Computed values

ωB97X-D3(BJ) run on gaseous Ru(PF3)3⁻, doublet, anion of: tris(trifluorophosphine)ruthenium finished: min. Ru-P distance (centre to ligand) = 2.125 angstrom, longest center-to-ligand Ru–P distance = 2.134 angstrom, minimum P-Ru-P angle = 97 deg, largest ∠P–Ru–P = 117 deg